Calculated properties

Within spin-polarized r2SCAN+rVV10 on geometries relaxed without spin, a shorted MIM capacitor with a wurtzite Al0.67Sc0.33N(0001) dielectric and Pt(111) electrodes (8 cation planes thick, ordered alloy with zigzag chains of the rarer cation, fcc Pt strained to fit the film, abrupt single-domain model, with Ru in place of the metal of the electrode's first plane at its top interface, at the top electrode) (remark: the same calculation in r2SCAN+rVV10 missed its lab check; an electrode reconstructed; includes any change in the interface's bonding) is found to have an electron barrier change ΔΦ_n upon polarization switching (away from the electrode minus toward it) of -0.25 eV.